DFT results

single-layer WS2 on a Co (10-10) electrode
functional: r2SCAN+rVV10 with HSE06 band edges
remark: this method failed a lab check: a barrier's change between two contacts, against spectra
electron barrier: 0.707 eV
hole barrier: 1.36 eV

trigonal ZrSe2 (0001)/cubic CeO2 (111)
functional: r2SCAN+rVV10
work of separation: 0.431 J/m²
shortest distance across: 3.39 Å
interface dipole: -0.393 eV

Pcca BiGaO3(001) on I-43d Bi4Ge3O12(100)
functional: r2SCAN+rVV10
work of separation: 1.13 J/m²
shortest distance across: 1.79 Å
interface dipole: -0.476 eV

P4/mmm MnPt(110) on Fm-3m CoSi2(110)
functional: r2SCAN+rVV10
work of separation: 3.82 J/m²
shortest distance across: 2.34 Å
contact potential: -0.452 eV

O9Sc2Ti4 (P-3c1)
functional: r²SCAN
remark: the magnetic order is undecided
largest atomic moment: 0.62 μB
magnetisation: 0.15 T
size of the spin polarisation at Fermi level: 82 %

Sr2CaO3 (P-3m1)
functional: r²SCAN
shear modulus: 64 GPa
Young's modulus: 159 GPa

trigonal TiSe2 (0001) on rhombohedral RbNdO2 (0001)
functional: r2SCAN+rVV10 with HSE06 band edges
remark: this method failed a lab check: a barrier's change between two metals on one substrate; 4f levels left out
electron barrier: 4.07 eV
hole barrier: 0.717 eV

trigonal MgI2 (0001)/palmierite-type Sr3V2O8 (0001)
functional: r2SCAN+rVV10
work of separation: 0.239 J/m²
shortest distance across: 3.46 Å
interface dipole: 0.146 eV